{"compound": "Li3NbS4 (lithium niobium sulfide)", "space_group": "P-43m", "method": "GGA-PBEsol", "G_VRH [GPa]": 6.36, "Young's modulus (Voigt–Reuss–Hill average) [GPa]": 16.14, "elastic stiffness constant C11 [GPa]": 31.59, "elastic stiffness constant C12 [GPa]": 1.60, "elastic stiffness constant C44 [GPa]": 3.28, "Poisson's ratio ν_H in the Hill approximation": 0.268}
{"compound": "InAlSe3 (indium aluminum selenide)", "space_group": "Cc", "method": "GGA-PBEsol", "remark": "doubtful", "one-third of the trace of the high-frequency dielectric tensor": 7.439, "polarization-averaged long-wavelength refractive index": 2.728}
{"compound": "Si3C2Ge", "space_group": "I-4m2", "method": "PET-OMAD-S (machine-learned potential)", "elastic stiffness constant C44 [GPa]": 104.4, "Poisson's ratio ν_H in the Hill approximation": 0.281, "empirical Vickers hardness estimate [GPa]": 11.67, "aggregate compressional wave velocity V_P [km/s]": 8.175, "transverse elastic wave velocity in the polycrystal [km/s]": 4.513, "Θ_D (elastic) [K]": 633.5}
{"compound": "Ge4SnSiN8", "space_group": "Pm", "method": "GGA-PBE", "mean bond length at the Si site for 4-fold coordination [angstrom]": 1.800, "mean bond length at the Sn site for 4-fold coordination [angstrom]": 2.001}
{"compound": "PbSnS2 (lead tin sulfide)", "system": "2D sheet", "method": "HSE06@PBE", "valence band maximum below the vacuum level [eV]": 4.8}
{"compound": "ordered SnS1.25Se0.75", "space_group": "P3m1", "method": "MACE-MPA-0+D3(BJ) (machine-learned potential)", "lowest zone-center optical phonon frequency (negative if imaginary) [cm-1]": 63.99}
{"compound": "tetragonal SrC2", "space_group": "I4/mmm", "system": "neutral C vacancy (V_C), 24-site supercell", "method": "GGA-PBE", "total spin magnetic moment of the cell [μB]": 2}
{"compound": "YRh3B (yttrium rhodium boride)", "space_group": "R-3m", "system": "Hf-for-Y substitution (Hf_Y), substitution level 1/7", "method": "LAK", "remark": "doubtful: it includes the strain energy of another functional's geometry", "substitution energy [eV]": -0.2}